Simulation summary

| formula | system | theory | remark | result |
|---|---|---|---|---|
| amorphous InGaO_x (In/Ga = 1/1) | In atom (bonded to 6 O; to 5 O without the defect; 2.47 Å from the defect) at interstitial H (charge -1; as a hydroxyl; nearest metals Ga at 2.4 Å, In at 2.5 Å, In at 2.6 Å, Ga at 3.1 Å and In at 3.2 Å) | LAK on r²SCAN geometries | such values missed their lab check, which had only other elements; a learned potential made the glass; metals trap two of the electrons, and in HSE06 such forms are almost never as stable as charge +1; includes a lasting rearrangement of the glass; the sign means little, as η is near 1 | ¹¹⁵In quadrupolar coupling constant C_Q -178 MHz |
| amorphous In-Zn oxide (In:Zn = 1:1) | In atom (bonded to 5 O at 2.08 to 2.28 Å), defect-free, quenched sample 5 | LAK on r²SCAN geometries | such values missed their lab check, which had only other elements; a learned potential made the glass | ¹¹⁵In quadrupolar coupling constant C_Q 244 MHz |
| a-InGaZnO (In:Ga:Zn = 2:3:1) | In atom (bonded to 5 O; 3.86 Å from the defect) at an O vacancy (charge +2; the missing O was bonded to 2 Ga and 1 Zn; nearest metals Zn at 2.2 Å, In at 2.5 Å, Ga at 2.7 Å, Ga at 3.0 Å and Zn at 3.2 Å) | r2SCAN | such values missed their lab check, which had only other elements; a learned potential made the glass | ¹¹⁵In quadrupolar coupling constant C_Q 354 MHz; quadrupole asymmetry parameter η 0.80 |
| a-InGaZnO (In:Ga:Zn = 5:1:3) | In atom (bonded to 4 O; 3.31 Å from the defect) at interstitial H (charge -1; as a hydroxyl; nearest metals Zn at 2.5 Å, Zn at 2.8 Å, In at 2.8 Å, In at 2.8 Å and Zn at 2.8 Å) | HSE06 on r²SCAN geometries | such values missed their lab check, which had only other elements; a learned potential made the glass; it may ionize in a larger cell; metals trap two of the electrons, and in HSE06 such forms are almost never as stable as charge +1; includes a lasting rearrangement of the glass | ¹¹⁵In quadrupolar coupling constant C_Q 215 MHz |
| amorphous InGaO_x (In/Ga = 1/5) | In atom (with a share of the trapped electrons; neighbours O at 2.14, 2.17, 2.21 and 2.22 Å; nearest metal Ga at 2.75 Å; 3.59 Å from the defect) at an O vacancy holding one H (charge -1; as H on metal; the missing O was bonded to 1 In and 2 Ga; nearest metals In at 1.9 Å, Ga at 2.0 Å, Ga at 2.8 Å, Ga at 3.5 Å and Ga at 3.6 Å) | r2SCAN | such values missed their lab check, which had only other elements; a learned potential made the glass; it may ionize in a larger cell; metals trap two of the electrons, and in HSE06 such forms are almost never as stable as charge +1 | ¹¹⁵In quadrupolar coupling constant C_Q -299 MHz; quadrupole asymmetry parameter η 0.84 |
| amorphous InGaO_x (In/Ga = 1/2) | In atom (bonded to 5 O at 2.06 to 2.34 Å), sample 5, generated by quenching, no defect introduced | LAK on r²SCAN geometries | such values missed their lab check, which had only other elements; a learned potential made the glass | ¹¹⁵In quadrupolar coupling constant C_Q -158 MHz |
| amorphous InGaO_x (In/Ga = 2/1) | In atom (bonded to 6 O at 2.11 to 2.34 Å), sample 6, generated by quenching, no defect introduced | r²SCAN with semicore states | such values missed their lab check, which had only other elements; a learned potential made the glass | ¹¹⁵In quadrupolar coupling constant C_Q 144 MHz |
| amorphous In-Zn oxide (In:Zn = 2:1) | In atom (neighbours O at 2.01, 2.10, 2.11 and 2.13 Å; nearest metal In at 3.19 Å; 2.47 Å from the defect) at an O vacancy (charge +2; the missing O was bonded to 4 In; nearest metals In at 2.3 Å, In at 2.4 Å, In at 2.5 Å, In at 2.8 Å and Zn at 3.4 Å) | r2SCAN | such values missed their lab check, which had only other elements; a learned potential made the glass | ¹¹⁵In quadrupolar coupling constant C_Q -225 MHz; quadrupole asymmetry parameter η 0.88 |
| amorphous InGaO_x (In/Ga = 3/1) | In atom (bonded to 6 O; 3.72 Å from the defect) at an O vacancy holding one H (charge +1; as H on metal; the missing O was bonded to 3 In and 1 Ga; nearest metals Ga at 2.0 Å, In at 2.1 Å, In at 2.2 Å, In at 2.4 Å and In at 3.6 Å) | LAK on r²SCAN geometries | such values missed their lab check, which had only other elements; a learned potential made the glass | ¹¹⁵In quadrupolar coupling constant C_Q 245 MHz |
| a-InGaZnO (In:Ga:Zn = 3:1:1) | In atom (bonded to 5 O; to 6 O without the defect; 2.58 Å from the defect) at an O vacancy holding one H (charge -1; as H on metal; the missing O was bonded to 4 In; nearest metals In at 2.2 Å, In at 2.3 Å, In at 2.5 Å, In at 2.6 Å and Ga at 3.5 Å) | HSE06 on r²SCAN geometries | such values missed their lab check, which had only other elements; a learned potential made the glass; it may ionize in a larger cell; metals trap two of the electrons, and in HSE06 such forms are almost never as stable as charge +1 | ¹¹⁵In quadrupolar coupling constant C_Q -192 MHz |
| a-InGaZnO (In:Ga:Zn = 1:3:6) | In atom (neighbours O at 2.06, 2.07, 2.15, 2.17 and 2.62 Å; nearest metal Ga at 2.93 Å; 2.51 Å from the defect) at an O vacancy (charge +2; the missing O was bonded to 1 In, 1 Ga and 2 Zn; nearest metals Ga at 2.2 Å, Zn at 2.2 Å, Zn at 2.3 Å, In at 2.5 Å and Zn at 2.9 Å) | HSE06 on r²SCAN geometries | such values missed their lab check, which had only other elements; a learned potential made the glass | ¹¹⁵In quadrupolar coupling constant C_Q -330 MHz; quadrupole asymmetry parameter η 0.08 |
| a-InGaZnO (In:Ga:Zn = 5:1:6) | In atom (neighbours O at 2.18, 2.23, 2.24, 2.25 and 2.30 Å; H at 1.77 Å; nearest metal Zn at 2.96 Å; 1.77 Å from the defect) at interstitial H (charge -1; as H on metal; nearest metals In at 1.8 Å, In at 1.9 Å, In at 2.8 Å, Ga at 3.1 Å and In at 3.5 Å) | HSE06 on r²SCAN geometries | such values missed their lab check, which had only other elements; a learned potential made the glass; usually not the lowest form at this charge; includes a lasting rearrangement of the glass | ¹¹⁵In quadrupolar coupling constant C_Q -239 MHz; quadrupole asymmetry parameter η 0.43 |
| amorphous In-Ga-Zn oxide (In:Ga:Zn = 2:1:2) | In atom (with a share of the trapped electrons; neighbours O at 2.07, 2.12, 2.27 and 2.43 Å; nearest metal Zn at 2.56 Å; 2.67 Å from the defect) at interstitial H (charge -1; as a hydroxyl; nearest metals Zn at 2.4 Å, Zn at 2.5 Å, In at 2.7 Å, In at 2.9 Å and In at 3.0 Å) | HSE06 on r²SCAN geometries | such values missed their lab check, which had only other elements; a learned potential made the glass; it may ionize in a larger cell; metals trap two of the electrons, and in HSE06 such forms are almost never as stable as charge +1; includes a lasting rearrangement of the glass; the sign means little, as η is near 1 | ¹¹⁵In quadrupolar coupling constant C_Q -332 MHz; quadrupole asymmetry parameter η 0.91 |
| a-InGaZnO (In:Ga:Zn = 2:1:1) | In atom (bonded to 5 O; 3.92 Å from the defect) at an O vacancy holding one H (charge +1; as H on metal; the missing O was bonded to 1 In and 2 Ga; nearest metals Ga at 1.7 Å, Ga at 2.2 Å, In at 2.3 Å, In at 3.0 Å and Zn at 3.4 Å) | HSE06 on r²SCAN geometries | such values missed their lab check, which had only other elements; a learned potential made the glass | ¹¹⁵In quadrupolar coupling constant C_Q -88 MHz |
| a-InGaZnO (In:Ga:Zn = 3:2:1) | In atom (bonded to 6 O at 2.14 to 2.34 Å), sample 6, generated by quenching, no defect introduced | LAK on r²SCAN geometries | such values missed their lab check, which had only other elements; a learned potential made the glass | ¹¹⁵In quadrupolar coupling constant C_Q 141 MHz |
| a-InGaZnO (In:Ga:Zn = 2:1:3) | In atom (bonded to 6 O at 2.08 to 2.33 Å), sample 5, generated by quenching, no defect introduced | r²SCAN with semicore states | such values missed their lab check, which had only other elements; a learned potential made the glass | ¹¹⁵In quadrupolar coupling constant C_Q 129 MHz |